Y4Ni2InSn4 (space group C2/m) | r2SCAN | Y 4d PDOS per atom integrated over occupied states: 2.1 | centre of gravity of the occupied Y 4d states with respect to the Fermi energy: -2.18 eV | Ni 3d PDOS per atom integrated over occupied states: 8.9 | centre of gravity of the occupied Ni 3d states with respect to the Fermi energy: -1.76 eV | In 5s PDOS per atom integrated over occupied states: 1.1 | centre of gravity of the occupied In 5s states with respect to the Fermi energy: -5.88 eV